Computed values

According to r2SCAN+rVV10, monoclinic Ba2SnBiP (space group No. 11) has an occupied Bi 6s band centre relative to EF of -10.88 eV, a Bi 6p PDOS per atom integrated over occupied states of 4.0, an occupied Bi 6p band centre relative to EF of -2.06 eV, a P 3p PDOS per atom integrated over occupied states of 4.6 and an occupied P 3p band centre relative to EF of -2.12 eV.

At the r²SCAN level, orthorhombic ordered AgIn1.5Ga4.5 (space group No. 71) shows a width of the hyperbolic region of 0.00 eV and a ⟨ε2^inter⟩ (800–2500 nm) of 93.

At the r2SCAN+U level, rhombohedral MgMn3O7 (space group No. 148) shows a theoretical E_gap of 2.32 eV.

At the r2SCAN+rVV10 shifted to the HSE06 gap level, Sr3Ce2HfAs6 (space group C2/m) shows a RI at 589 nm (along b) of 2.95, a n(589 nm) at 4° from the a axis of 2.97 and a n(589 nm) nearly ⊥ ab of 3.15.